CuAu-ordered AlGaAs2 (space group P-4m2, No. 115), Mg substituting for Al, atomically ordered alloy, each species in equilibrium with its pure elemental phase
functional: DFT-HSE06
remark: not checked against measurements
formation energy with Fermi level in mid gap: 0.43 eV
most stable charge with Fermi level in mid gap: -1 e
formation energy with Fermi level at valence band top (charge -1): 1.35 eV